First-principles data

Task: estimate the HSE06 with spin–orbit coupling result for electron transport in Pt2RbSe3 (R-3m, No. 166).
Answer: peak τ-scaled power factor σS²/τ at 300 K 8.7 ×10¹⁰ W/(m K² s), peak τ-scaled power factor σS²/τ at 600 K 23 ×10¹⁰ W/(m K² s) and peak τ-scaled power factor σS²/τ at 900 K 37 ×10¹⁰ W/(m K² s)